{"compound": "the reaction CH3CH(CH3)C(CH3)CH3* → CH3C(CH3)C(CH3)CH3* + H* on Ru(10-15)", "method": "harmonic transition-state theory on rev-vdW-DF2", "remark": "this method missed its lab check on barriers", "log10 k_f(200 °C) in s⁻¹": 13.0, "log10 k_f(300 °C) in s⁻¹": 13.1, "log10 k_f(400 °C) in s⁻¹": 13.1, "lg(k_rev/s⁻¹) at 300 °C, site-normalised, unit coverages": 5.6}
{"compound": "a-Si3N4 with 4.3 NH2/nm² and 4.3 NH/nm²", "system": "etch step (*N)3Si(OH) + H2O(g) → (*N)2Si(OH)2 + *NH (H2O breaking the Si-N back bond, with a neighbouring group of the surface as the proton's relay), cleavage of the 1.75 Å bond of the Si initially coordinated by O at 1.65 Å and N at 1.74, 1.75 and 1.77 Å, cell area 1.16 nm²", "method": "RPBE//r2SCAN+rVV10", "remark": "not checked against measurements; one patch of a glass that a learned potential made; one site of one small amorphous model; the surface is metastable, as it has a lower form", "binding energy of the reactant to the surface (negative if bound) [eV]": -0.16, "energy change on forming the product from the separated reactants at the most favourable site identified [eV]": -0.08}
{"compound": "EtI adsorbed on Si(100)-(2×1), with one H on each dimer atom", "system": "coverage 0.85 per nm², intact", "method": "r2SCAN+rVV10", "minimum nonbonded I(ads)···H(surf) distance [Å]": 3.19, "largest change in I-C bond length on adsorption [Å]": 0.005, "largest change in C-H bond length on adsorption [Å]": 0.002, "largest change in C-C bond length on adsorption [Å]": -0.001}
{"compound": "monoclinic HfO2", "space_group": "P21/c", "system": "interstitial Ti, net spin 1 μB at charge +1 and 0 μB at charge 0", "method": "r2SCAN", "remark": "the spin is unsure; such barriers missed their lab check, and real ones can be far lower", "classical barrier for electron capture at charge state +1 (configuration-coordinate diagram) [eV]": 0.00, "Marcus barrier for electron capture in charge state +1 [eV]": 0.01}
{"compound": "gas-phase reaction TaF4Br → TaF4 + Br", "method": "CCSD(T)//PBE0-D3(BJ)", "bond dissociation enthalpy, ΔH_298 [kJ/mol]": 346.0}
{"compound": "bare W(110)", "system": "MoCl5 adsorbed on a full inhibitor layer of hexafluoroacetylacetone (enol) (bound by Hhfac → C5HO2F6* + ½ H2; 2.0 per nm²), 1.48 nm² cell", "method": "r2SCAN+rVV10", "remark": "not checked against measurements", "adsorption energy for molecular (undissociated) adsorption, negative if favorable [eV]": -3.03}
{"compound": "non-crystalline InGaZnO4 formed by cooling at 3 kelvin per picosecond", "system": "O atom (bonded to 2 In, 1 Ga and 1 Zn; to 2 In and 2 Zn without the defect; 3.36 Å from the defect) at an O vacancy holding two H (charge +2; as one H on metal and a hydroxyl; the missing O was bonded to 1 In, 1 Ga and 2 Zn; nearest metals Ga at 1.9 Å, Zn at 2.1 Å, Zn at 2.5 Å, In at 2.6 Å and Ga at 3.5 Å)", "method": "r2SCAN", "remark": "such values missed their lab check; a learned potential made the glass; includes a lasting rearrangement of the glass", "¹⁷O quadrupole coupling constant (C_Q) [MHz]": -2.14, "EFG asymmetry parameter η": 0.46}
{"compound": "reaction Ir(acac)(CO)2* + O* → Ir(CH3C(O)CC(CH3)O)(CO)2* + OH* on Ir(111) precovered with 7.4 O per nm²", "system": "1.61 nm² cell, acac: acetylacetonate", "method": "rev-vdW-DF2", "d(C–H) at the transition state for the bond being cleaved [Å]": 1.53, "TS H···O distance (bond formation) [Å]": 1.15, "ν_imag of the transition state (magnitude, slab frozen) [cm⁻¹]": 985, "transition-state net Bader charge of the adsorbate [e]": -0.58, "ZPE difference between transition state and initial state [eV]": -0.18}
{"compound": "interstitial hydrogen in amorphous indium gallium oxide (In:Ga = 1:1)", "system": "hydroxyl form, q = -1, O bound to Ga/In at 1.85/2.14 Å, next-closest O to H 1.68 Å away", "method": "r2SCAN", "remark": "a learned potential made the glass; this method's wavenumbers just missed their lab check", "harmonic ν(O-H) [cm⁻¹]": 3149, "d(O–H) [Å]": 0.992, "net Bader charge of H [e]": 0.62}
{"compound": "the aqueous cleavage of the Si-F bond of Si(OSiH3)(OH)2-F (a cluster model of fluorinated SiO2) by water", "system": "3 further explicit waters, in pure water, associative path", "method": "r2SCAN-D4/SMD//B3LYP-D4", "remark": "this method missed its lab check", "free energy of activation ΔG_act (25 °C, max. rise from reactants or any prior minimum) [kJ/mol]": 62.3, "log₁₀(k_TST/s⁻¹) per bond (pure H₂O, 25 °C)": 1.9}
{"compound": "an isolated pair of neutral Y and Hg atoms", "system": "lowest electronic state found, relative to the separate atoms", "method": "scalar-relativistic r2SCAN", "remark": "not checked against measurements", "pair interaction energy at an interatomic distance of 0.8 Å [eV]": 696.4, "pair interaction energy at an interatomic distance of 0.9 Å [eV]": 425.6, "pair interaction energy at an interatomic distance of 1 Å [eV]": 266.2, "pair interaction energy at an interatomic distance of 1.1 Å [eV]": 170.8, "pair interaction energy at an interatomic distance of 1.2 Å [eV]": 111.9, "pair interaction energy at an interatomic distance of 1.3 Å [eV]": 74.51}
{"compound": "transition state of the gas-phase reaction Zr(N(CH3)2)4 + Si(NH2)4 → Zr(NHSi(NH2)3)(N(CH3)2)3 + HN(CH3)2", "system": "singlet path; second reactant: a molecular model of an amino group; surface modeled: silicon nitride", "method": "ωB97X-D3(BJ)", "remark": "another of the model's groups binds in the highest saddle, which may lie too low", "r(H–N) for the bond being formed [Å]": 1.41, "MBO of the forming H–N bond": 0.32}
{"compound": "a-InGaZnO (In:Ga:Zn = 2:1:1)", "system": "O atom (bonded to 2 In, 1 Ga and 1 Zn; 3.19 Å from the defect) at an O vacancy holding one H (charge +1; as H on metal; the missing O was bonded to 1 In, 1 Ga and 2 Zn; nearest metals In at 1.9 Å, Zn at 2.0 Å, Zn at 2.1 Å, Ga at 2.2 Å and Ga at 3.6 Å)", "method": "r2SCAN", "remark": "not checked against measurements; a learned potential made the glass; without the cell's charged background, about 0.2 eV higher per unit of positive charge; with the core hole its sign may differ", "initial-state O 1s core-level binding energy shift relative to the O average in the defect-free film [eV]": 0.41, "O 1s binding energy shift in the initial-state approximation, relative to the same atom without the defect [eV]": 0.04}
{"compound": "gas-phase silylation reaction SiH2I2 + Si2H6 → SiH3SiH2I + SiH3I", "method": "transition-state theory with Eckart tunneling on PBE0-D3(BJ)//ωB97X-D3(BJ)", "remark": "not checked against measurements", "log10 rate constant (cm3 molecule-1 s-1, 100 °C, high-P limit)": -41.7, "log10 rate constant (cm3 molecule-1 s-1, 200 °C, high-P limit)": -35.9, "log10 rate constant (cm3 molecule-1 s-1, 300 °C, high-P limit)": -32.1, "log10 rate constant (cm3 molecule-1 s-1, 400 °C, high-P limit)": -29.4}
{"compound": "amorphous SiO2 with 4.1 OH/nm²", "system": "H2 adsorbed on a full inhibitor layer of trimethoxy(phenyl)silane (bound by SiPh(OMe)3 + H* → SiC8H11O2* + CH4O; 2.1 per nm²), 10 Pa gas pressure, 1.45 nm² cell", "method": "transition-state theory on rev-vdW-DF2//r2SCAN+rVV10", "remark": "r2SCAN+rVV10 missed its lab check on layers' densities and losses; one patch of a glass that a learned potential made; the slab has a lower form", "log10 θ_eq of the intact molecule at 250 °C, neglecting reactions": -7.2}
{"compound": "a-InGaZnO (In:Ga:Zn = 3:1:2)", "system": "O atom (neighbours Ga at 1.81 Å (which has 4 O), Zn at 1.90 Å (5 O), In at 2.23 Å (6 O); 3.4 Å from the defect) at an O vacancy (charge 0; the missing O was bonded to 2 In and 1 Ga; nearest metals In at 1.7 Å, In at 2.3 Å, Ga at 2.4 Å, Ga at 3.1 Å and Zn at 3.5 Å)", "method": "HSE06 on r2SCAN geometries", "remark": "such values missed their lab check; a learned potential made the glass; it may ionize in a larger cell", "¹⁷O quadrupole coupling constant (C_Q) [MHz]": 4.40, "EFG asymmetry parameter η": 0.35}